{"formula": "Zn3P2S8", "sg": "No. 164", "xc": "r²SCAN", "electron mass (in the ab plane) [m_e]": 0.82, "electron mass (along c) [m_e]": 2.2}
{"formula": "Cs2Th(NO3)6", "sg": "No. 14", "xc": "r²SCAN", "formation energy [eV per atom]": -1.0}
{"formula": "Ce3UN6", "sg": "No. 148", "xc": "r²SCAN", "volume [Å³ per atom]": 16}
{"formula": "C13H12AlCl3N2", "sg": "No. 2", "xc": "HSE06", "computed least direct gap [eV]": 4.00, "computed band gap with spin-orbit coupling [eV]": 4.00}